Simulation summary

r2SCAN+rVV10//rev-vdW-DF2 gives CO2 adsorbed on Ir(211) precovered with 9.1 CO per nm² (1.09 nm² cell) (remark: the same calculation in rev-vdW-DF2 missed its lab check on clean surfaces; it binds differently on the clean surface) a ΔE_ads relative to the clean surface (positive = weaker adsorption) of 0.51 eV.
r2SCAN meta-GGA gives RuSi (Pm-3m) (in compression along [110], other stresses relaxed) (remark: run without spin, though a magnetic state lies lower at the highest stress) an effective elastic modulus of the slowest sound wave at a compressive strain of 8% of 80.8 GPa.
r2SCAN on HSE06 geometries gives Y on Hf's site next to interstitial H in HfSiO4 (I41/amd) (charge +1, spin 1/2, about C1 symmetry, nucleus: O with 1 Si at 1.68 Å, 1 Hf at 2.18 Å and 1 Y at 2.63 Å, with the most spin) (remark: in a test radical the isotropic part was over 25% off the all-electron value) an isotropic part of the ¹⁷O hyperfine tensor of -66.3 MHz and an A_dip(¹⁷O) (A∥ = A_iso + 2A_dip) of -70.9 MHz.
r2SCAN meta-GGA gives the C vacancy at the Si core of the vacancy-type Frank partial dislocation in SiC (P6₃mc) (4H polytype, b = 1/4[0001], ξ along ⟨11-20⟩, faulted (0001) plane, lowest-energy core among those searched, 12.3 Å line length per defect) (remark: not checked against measurements) a (+1/0) transition level above the bulk valence band maximum for the defect at the dislocation core of 0.93 eV, a Fermi level above the bulk VBM at which the defect in the bulk changes between charge states +2 and +1 of 1.21 eV, a Fermi level above the bulk VBM at which the defect in the bulk changes between charge states +1 and 0 of 1.41 eV, a Fermi level above the bulk VBM at which the defect in the bulk changes between charge states 0 and -1 of 2.30 eV and a Fermi level above the bulk VBM at which the defect in the bulk changes between charge states -1 and -2 of 2.31 eV.
LAK on r2SCAN geometries gives a Zn atom (bonded to 4 O and 1 H; to 4 O without the defect; 1.75 Å from the defect) at an O vacancy with one H 2.8 Å away (charge -1; as H on metal; the missing O was bonded to 3 In; the metals nearest to the vacant site are In at 1.9 Å, In at 2.0 Å, In at 2.5 Å, In at 3.1 Å and In at 3.2 Å) in amorphous InGaZnO_x (In/Ga/Zn molar ratio 4/2/3) (remark: such values missed their lab check; a learned potential made the glass; metals trap two of the electrons, and in HSE06 such forms are almost never as stable as charge +1) a ⁶⁷Zn quadrupolar coupling constant C_Q of 20.7 MHz.
r2SCAN meta-GGA gives the recoil ejection of AsH from the surface of GaAs(110), with one OH on each top Ga and one H on each top As (kick along the outward normal to the group AsH as a whole, which has 3 As-Ga bonds to the surface and whose As lies 2.08 Å below the highest atom, 1.35 nm² cell at 0 K) (remark: not checked against measurements) a frozen-geometry removal energy E_rem of neutral AsH of 5.34 eV.
r2SCAN + transition-state theory with r2SCAN vibrations gives intermetallic Al₆Re (Cmcm) (0.2 atomic percent excess aluminum) (remark: this method missed its lab check on diffusion in compounds; a lower path may exist) a -d ln D/d(1/k_BT) at 300 °C, D being the net-transport (not tracer) diffusivity of Al along b of 1.78 eV, a log10 D_Al (cm²/s) at 100 °C, ∥ b, net transport, not tracer of -26.7, a log10 D_Al (cm²/s) at 300 °C, ∥ b, net transport, not tracer of -18.3, a log10 D_Al (cm²/s) at 400 °C, ∥ b, net transport, not tracer of -16.0, a pre-exponential factor of the net-transport (non-tracer) diffusion coefficient of Al along the b axis of 0.002 cm²/s and an activation volume ΔV* of the net-transport diffusion coefficient of Al along b (not the tracer coefficient) of -0.30 atomic volumes.
LC-ωPBE-D3(BJ)/SMD//B3LYP-D4 gives the aqueous Ge(OH)₃-OSiH₃ + H₃PO₄ reaction (Ge–O cleavage, SiGe oxide cluster model) (2 additional explicit H₂O, etchant at 1 mol L⁻¹, associative reaction path) (remark: this method missed its lab check) a ΔG‡(25 °C, largest rise from reactants or any earlier minimum) of 42.9 kJ mol⁻¹ and a log10 k (Eyring, per bond, k in s⁻¹, 25 °C, 1 M etchant) of 5.3.
r2SCAN with half a core hole predicts that a hydroxyl's O at interstitial H (charge +1) in amorphous indium-gallium oxide (1:5 In:Ga) (remark: such values missed their lab check; a learned potential made the glass; some sites include a lasting rearrangement of the glass) has an onset energy of oxygen K-shell absorption (0.25 Mb crossing, 1 eV spectral broadening, calibrated with the measured ZnO peak, average of the 9 atoms with bonds to 1 In and 1 Ga) of 533.78 eV, an onset energy of oxygen K-shell absorption (0.25 Mb crossing, 1 eV spectral broadening, calibrated with the measured ZnO peak, average of the 4 atoms with bonds to 1 In and 2 Ga) of 533.92 eV, an O K-edge XAS centroid (528–548 eV, 1 eV broadening, calibrated to the measured ZnO peak, averaged over 32 sites) of 540.45 eV, an O K-edge XANES centroid energy (min. of 32 sites, range 528–548 eV, broadening 1 eV, calibrated to the expt. ZnO peak) of 539.80 eV, a centre of gravity of the oxygen K-edge X-ray absorption from 528 to 548 eV, with 1 eV broadening and the energy scale set by the measured ZnO peak, largest of 32 site values of 540.76 eV and a 1σ spread of the O K-edge absorption centroid over 32 sites of 0.21 eV.
G0W0@ωB97X-D3(BJ)//ωB97X-D3(BJ) gives gaseous i-C3F7OCH3 (name: heptafluoroisopropyl methyl ether) (remark: not checked against measurements) a binding energy of occupied level 16 counted down from the HOMO, degenerate levels counted once of 20.6 eV, a binding energy of occupied level 17 counted down from the HOMO, degenerate levels counted once of 21.1 eV, a binding energy of occupied level 18 counted down from the HOMO, degenerate levels counted once of 21.4 eV, a binding energy of occupied level 19 counted down from the HOMO, degenerate levels counted once of 22.6 eV, a binding energy of occupied level 20 counted down from the HOMO, degenerate levels counted once of 23.9 eV and a binding energy of occupied level 21 counted down from the HOMO, degenerate levels counted once of 24.5 eV.
r2SCAN on HSE06 geometries predicts that Ti on Hf's site next to interstitial O in monoclinic HfO2 (P21/c) (charge +1, spin 1/2, about C1 symmetry, nucleus: Ti with 7 O at 1.88 to 2.28 Å, part of the defect, 2.96 Å from the atom with the most spin) (remark: transition-metal guests' couplings missed their lab check; in a test radical the isotropic part was over 25% off the all-electron value) has a ⁴⁷Ti isotropic hyperfine coupling constant of 0.93 MHz and an A_dip(⁴⁷Ti) (A∥ = A_iso + 2A_dip) of 0.08 MHz.
HSE06 ΔSCF on r2SCAN+rVV10 geometries predicts that a Cl atom (bonded to Hf; one of 4 alike) of intact adsorbed HfCl4 on SiO₂(101) (α-cristobalite, 4.9 NH₂ nm⁻²) (θ = 0.61 nm⁻²) (remark: not checked against measurements; one of several forms of this termination; the surface is metastable, as it has a lower form) has a Cl 2p3/2 binding energy shift relative to Cl bonded to Hf in gas-phase HfCl₄ of -3.10 eV.
r2SCAN on HSE06 geometries gives C on Al's site next to C on O's site in alpha-Al2O3 (R-3c) (charge 0, spin 1/2, about C1 symmetry, nucleus: Al with 5 O at 1.84 to 2.00 Å and 1 C at 2.06 Å, 2.06 Å from the atom with the most spin) (remark: the isotropic part lacks core polarization) an isotropic component of the aluminum-27 hyperfine interaction of 51.8 MHz and a ²⁷Al anisotropic hyperfine constant b (A∥ = a + 2b) of 8.24 MHz.
LDA on r2SCAN+rVV10 geometries gives a Pca2_1 Hf₀.₅Zr₀.₅O₂(111) ferroelectric capacitor with Rh(111) electrodes under short-circuit boundary conditions (6 cation planes thick, ordered alloy, fcc Rh strained to fit the film, abrupt single-domain model, polarization counted from cubic fluorite, with 1/2 O added for each outermost cation at its top interface, polarized away from the top interface) (remark: not checked against measurements) an internal electric field along the film normal (positive along the polarization) of -2.5 MV/cm.
binary-encounter-Bethe (BEB) theory on Hartree-Fock orbitals with an ωB97M-V threshold gives gaseous Al(OH) (name: hydroxoaluminium) (remark: this method missed its lab check) a peak electron-impact total ionization cross section (TICS) of 5.10 Å².
DFT (PBEsol) gives Niᵢ migration in cubic Y₂O₃ (Ia3̄) (path: the lowest for long-range travel, charge +2) (remark: the supercell may bias an open shell's anisotropy; not checked against measurements) a strain derivative of the migration barrier for biaxial strain in the (001) plane (tensile positive), minimum over orientations of -47 meV/%, a dE_m/dε for in-plane biaxial strain, (001) plane (ε > 0 in tension, max. over orientations) of 13 meV/%, a smallest signed change in migration barrier per unit tensile strain over all orientations, uniaxial stress along [110] of -58 meV/% and a max. dE_m/dε over orientations (uniaxial stress ∥ [110], tensile ε > 0) of 58 meV/%.
PBEsol on HSE06 geometries predicts that an O vacancy (charge 0; 3.2 Å into the amorphous HfO2 from the interface; nearest its centre are Hf at 2.1 Å, Hf at 2.1 Å and Hf at 2.3 Å) in a stack of Si(001) with an overlayer of HfO₂ (remark: atoms' shifts narrowly missed their lab check; one small model of the interface) has a defect-induced Hf 4f XPS binding energy shift in the initial-state approximation for the one atom of the lower-valued of 2 types located 2.1 Å from the center of the defect of -0.08 eV, a defect-induced Hf 4f XPS binding energy shift in the initial-state approximation for the one atom of the higher-valued of 2 types located 2.1 Å from the center of the defect of 0.01 eV, a defect-induced initial-state Hf 4f core-level shift for one atom 2.3 Å from the defect center of -0.12 eV, a defect-induced initial-state O 1s core-level shift for one atom 2.5 Å from the defect center of 0.10 eV, a defect-induced initial-state O 1s core-level shift for one atom 2.7 Å from the defect center of 0.15 eV and a defect-induced O 1s XPS binding energy shift in the initial-state approximation, averaged over the 3 atoms forming the lower-valued of 2 sets located 2.9 Å from the center of the defect of 0.06 eV.
r2SCAN+rVV10 on rescaled rev-vdW-DF2 geometries predicts that a single Ir-for-Si substitution in the terminating Ni/Si plane of NiSi(010) (b < a < c setting) (remark: the same calculation in rev-vdW-DF2 missed its lab check on pure metals; a host atom moved far off its site) has a substitution energy of Ir for Si relative to bulk Ir and bulk Si of 1.39 eV and an impurity segregation energy, E(this site) − E(same site type 5.0 Å deep) of -1.07 eV.
HSE06 on r2SCAN geometries gives an O atom (bonded to 1 In, 1 Ga and 1 Zn at 1.81 to 2.11 Å) in amorphous InGaZnO_x (In/Ga/Zn molar ratio 3/1/1) (defect-free, melt-quenched sample 6) (remark: such values missed their lab check; a learned potential made the glass) a ¹⁷O QCC (C_Q) of 5.92 MHz.
r2SCAN-D4//ωB97X-D3(BJ) predicts that the gas-phase reaction MoO2(acac)2 + SiH3NHSiH3 → MoO(N(SiH3)2)(acac)2(OH) (second reactant: a molecular model of an imide bridge; surface modeled: silicon nitride; acac: acetylacetonate) (remark: not checked against measurements) has a ΔH_r(T = 298 K) of 22.4 kJ mol⁻¹.
r2SCAN+rVV10 predicts that Sc/H co-substituted tetragonal HfO₂ of space group P42/nmc, with Sc on 3.12% of cation sites and H on 1.56% of anion sites (0 GPa, Hf₃₁ScO₆₃H quasirandom supercell, single configuration) (remark: this method missed its lab check) has an energy relative to the polar orthorhombic Pca2_1 phase of 77.9 meV per formula unit.
r2SCAN+rVV10 gives polar orthorhombic (Pca21) ZrO2 with Pr on 6.25% of the cation sites and compensating vacancies on 1.56% of the O sites (stress-free, one quasi-random Zr30Pr2O63 cell, lowest unconstrained path found for polarization reversal in 32 formula units) (remark: 4f levels left out) a volume per cation at the transition state of 34.56 Å³ and a calculated energy gap (at the transition state) of 4.01 eV.
rev-vdW-DF2 gives the band of the antisymmetric B-H stretch of BH3 bonded to Si (one mode per cell) at the reacting site after the step B2H6(g) → BH3* + BH3(g) (at two neighbouring top atoms (bare Si and bare Si)) on H-terminated Si(111) (apart from the reaction site) (supercell cross-section 1.2 nm²) (remark: the product may have lower forms) a mean bond distance of the stretching bonds of 1.216 Å.
HSE06 on r2SCAN geometries gives an O atom (bonded to 2 Ga and 1 Zn at 1.81 to 2.08 Å) in amorphous Ga-Zn oxide (Ga:Zn = 2:1) (defect-free, quenched sample 3) (remark: such values missed their lab check; a learned potential made the glass) a ¹⁷O QCC (C_Q) of 3.40 MHz.